DFT results

SnTiSr4O8 (C2/m, #12)
functional: DFT-HSE06
calculated bandgap: 4.9 eV

Cd2RuSc2 (I4/mmm, #139)
functional: DFT-HSE06
calculated bandgap: 0.0 eV